| Compound | Symmetry | Case | Functional | Remark | Calculated band gap [eV] |
|---|---|---|---|---|---|
| Mg₂Mn₂SeTe₃ | No. 115 | - | optB88-vdW+SOC | not the ground state | 0.21 |
| PbGe5P6 | Cm | - | HSEsol | - | 0.00 |
| MgZrAu2 | P63/mmc | - | DFT-r2SCAN | - | 0.00 |
| CdGa2Te4 | P-42m | - | DFT-r2SCAN | - | 0.99 |
| TiGeO₄ | No. 113 | - | DFT-HSE06 | - | 3.26 |
| LiMn₃S₄F₂ | No. 164 | +2% uniaxial strain along [11-20], other dimensions held | DFT-HSE06 | - | 0.00 |
| Pb₇S₂Se₃Te₂ | No. 160 | - | DFT-HSE06 | - | 1.15 |
| Na2Sc2S3Te | C2 | - | DFT-PBEsol | - | 2.36 |